r²SCAN run on Zr impurity in the bcc-Mo Σ3(110) twist GB, substituted for Mo where the boundary is most open, one solute atom per 0.84 nm² of grain boundary (remark: this method missed its lab check) finished: segregation energy from a substitutional site in bulk Mo (negative if bound) = 0.03 eV